DFT results

Within r²SCAN, a Zn atom (bonded to 5 O; 3.46 Å from the defect) at interstitial H (charge -1; as H on metal; nearest metals In at 1.8 Å, Zn at 2.2 Å, Zn at 2.5 Å, In at 2.7 Å and In at 3.0 Å) in a-InZnO (In:Zn = 2:1) (remark: such values missed their lab check; a learned potential made the glass; usually not the lowest form at this charge; includes a lasting rearrangement of the glass) is found to have a ⁶⁷Zn quadrupole coupling constant (C_Q) of 13.3 MHz and a quadrupole asymmetry parameter η of 0.21.
Within RPBE//rev-vdW-DF2, the reaction Al(dmap)I* → AlI* + dmap* on Al-terminated NiAl(100) (dmap: 1-dimethylamino-2-propoxide) (remark: this method puts whole depositions too far uphill) is found to have a ΔE_rxn (species adsorbed separately) of -0.37 eV.
Within r2SCAN on HSE06 geometries, a nearest-neighbor H_i–Al_Zr pair in ZrHfO4 in Pc, #7 (polar orthorhombic phase, Hf and Zr in alternate (001) planes, charge +1, spin 1/2, about C1 symmetry, nucleus: Al with 5 O at 1.85 to 1.97 Å and 1 H at 2.13 Å, part of the defect, 2.52 Å from the atom with the most spin) (remark: a lower, rearranged state exists) is found to have a ²⁷Al nuclear quadrupole coupling constant (NQCC) of 5.13 MHz and a spin density integrated over the atom's Voronoi cell of -0.001 electrons.
Within r²SCAN, a Ga atom (bonded to 4 O at 1.82 to 1.86 Å) (the highest in coupling of 3 such) in amorphous indium gallium zinc oxide with an atomic ratio of In:Ga:Zn = 1:4:1 (defect-free, melt-quenched sample 3) (remark: such values missed their lab check; a learned potential made the glass) is found to have a gallium-71 quadrupolar coupling C_Q of 21.1 MHz and a quadrupole asymmetry parameter η of 0.31.